DFT results

Crystal, Space group, Case, Method, Remark, Result
TaAlCSi, R3m, "Ag substituting for Al, 25% Ag", GGA-PBE, -, average DOS within approximately ±0.4 eV of the Fermi level 0.290 states/eV per atom
MoReS4, "P-1, triclinic", "Se on the S site (Se_S) (site 3 of 4), substituted fraction x = 1/16", DFT-LDA, "doubtful: the cells may differ in a second way, such as a distortion that only some of them made, so their differences needn't come from the stated change", average DOS within approximately ±0.4 eV of the Fermi level 0.383 states/eV per atom
ZrTiN2, "R-3m, rhombohedral", -, GGA-PBE, -, average DOS within approximately ±0.4 eV of the Fermi level 0.395 states/eV per atom
Zr6AlSn, Pm-3, "neutral Zr vacancy, 32-atom cell", GGA-PBEsol, -, average DOS within approximately ±0.4 eV of the Fermi level 1.177 states/eV per atom
Hf2ZrC3, "P2/m, monoclinic", "B on the C site (B_C) (site 1 of 4), 8.33% B-doped", GGA-PBE, -, average DOS within approximately ±0.4 eV of the Fermi level 0.179 states/eV per atom
HfTaSe3Te, "Pm, monoclinic", -, PBE+D3(BJ), -, average DOS within approximately ±0.4 eV of the Fermi level 0.410 states/eV per atom
NiAl3, P-6m2, "Cu substituting for Ni, 11.1% Cu", GGA-PBEsol, -, average DOS within approximately ±0.4 eV of the Fermi level 0.429 states/eV per atom
bcc Na, -, -, rSCAN, doubtful, average DOS within approximately ±0.4 eV of the Fermi level 0.491 states/eV per atom
cuprostibite (Cu2Sb), -, "neutral Sb monovacancy (V_Sb), cell size N_atoms = 24", SCAN, -, average DOS within approximately ±0.4 eV of the Fermi level 0.308 states/eV per atom
In3Ga2AsSb4, R3m, "Pb substituting for In (site 1 of 3), 11.1% Pb", r²SCAN, -, average DOS within approximately ±0.4 eV of the Fermi level 0.115 states/eV per atom
Mo4S2Se3Te3, "Pm, monoclinic", -, DFT-LDA, -, average DOS within approximately ±0.4 eV of the Fermi level 0.372 states/eV per atom
ZrNi4As2, "P4_2/mnm, tetragonal", -, GGA-PBEsol, -, average DOS within approximately ±0.4 eV of the Fermi level 0.722 states/eV per atom
A15 Nb3Ga, -, "neutral Ga monovacancy (V_Ga), cell size N_atoms = 32", r²SCAN, -, average DOS within approximately ±0.4 eV of the Fermi level 1.183 states/eV per atom
HfZrN2, "P4/mmm, tetragonal", at a (001) biaxial strain of +1%, r²SCAN, -, average DOS within approximately ±0.4 eV of the Fermi level 0.298 states/eV per atom
TaVC, "P3m1, trigonal", "Cl on the C site (Cl_C), substituted fraction x = 1/9", GGA-PBE, -, average DOS within approximately ±0.4 eV of the Fermi level 0.575 states/eV per atom
WReO6, "P4/mmm, tetragonal", -, GGA-PBEsol, doubtful, average DOS within approximately ±0.4 eV of the Fermi level 0.170 states/eV per atom
CuPd2PAs, "Pmm2, orthorhombic", -, r²SCAN+rVV10, -, average DOS within approximately ±0.4 eV of the Fermi level 0.562 states/eV per atom
BaPbNb2O6, "P4/mmm, tetragonal", -, GGA-PBE, -, average DOS within approximately ±0.4 eV of the Fermi level 0.287 states/eV per atom
TiW2TaSi4, "Pmm2, orthorhombic", "Zn on the Si site (Zn_Si) (next to 6 Si, 2 Ta, 1 Ti and 3 W), 12.5% Zn-doped", GGA-PBE, -, average DOS within approximately ±0.4 eV of the Fermi level 0.517 states/eV per atom
Si2CGe, "P3m1, trigonal", "neutral interstitial F atom (F_i), cell size N_atoms = 36", DFT-LDA, -, average DOS within approximately ±0.4 eV of the Fermi level 0.182 states/eV per atom
Co3Pt2Cu3, "P4mm, tetragonal", -, WC, -, average DOS within approximately ±0.4 eV of the Fermi level 0.880 states/eV per atom; spin polarisation in the vicinity of the Fermi level -50.19 %; largest local spin magnetic moment μ_spin 1.725 Bohr magnetons
TiWS2Se2, -, two-dimensional crystal, GFN1-xTB (tight binding), -, average DOS within approximately ±0.4 eV of the Fermi level 0.580 states/eV per atom
NbS2, -, sheet, GGA-PBEsol, -, average DOS within approximately ±0.4 eV of the Fermi level 0.498 states/eV per atom; average in-plane Young's modulus Y_2D 86.55 N/m
NbSnS4, "P3m1, trigonal", "neutral interstitial Sn (Sn_i), cell size N_atoms = 24", r²SCAN+D3(BJ), -, average DOS within approximately ±0.4 eV of the Fermi level 0.292 states/eV per atom
WMoN2, "P6_3/mmc, hexagonal", "P on the N site (P_N), substituted fraction x = 1/16", GGA-PBE, -, average DOS within approximately ±0.4 eV of the Fermi level 0.395 states/eV per atom
TaPtSe4, "P-3m1, trigonal", "neutral Se-on-Pt antisite defect (Se_Pt), cell size N_atoms = 24", r²SCAN+rVV10, -, average DOS within approximately ±0.4 eV of the Fermi level 0.314 states/eV per atom
NbWAl6, P4/mmm, "neutral Nb-on-Al antisite (next to 8 Al, 2 Nb and 2 W), 32-atom cell", r²SCAN, -, average DOS within approximately ±0.4 eV of the Fermi level 0.364 states/eV per atom
Ta3Nb2C5, "I4/mmm, tetragonal", "B on the C site (B_C) (next to 4 Nb and 2 Ta), 10% B-doped", WC, -, average DOS within approximately ±0.4 eV of the Fermi level 0.324 states/eV per atom
HfTiSi4, "F222, orthorhombic", -, GGA-PBE, -, average DOS within approximately ±0.4 eV of the Fermi level 0.350 states/eV per atom
CSi3, "P3m1, trigonal", -, DFT-LDA, doubtful, average DOS within approximately ±0.4 eV of the Fermi level 0.142 states/eV per atom
WC-type NbN, -, -, AM05, -, average DOS within approximately ±0.4 eV of the Fermi level 0.128 states/eV per atom
PtNiCuAl3, "R3m, rhombohedral", "Fe on the Ni site (Fe_Ni), substituted fraction x = 1/4", r²SCAN, -, average DOS within approximately ±0.4 eV of the Fermi level 0.460 states/eV per atom; spin polarisation in the vicinity of the Fermi level -11.11 %; net magnetic moment of the simulation cell (spin only) 3.673 Bohr magnetons; largest local spin magnetic moment μ_spin 3.183 Bohr magnetons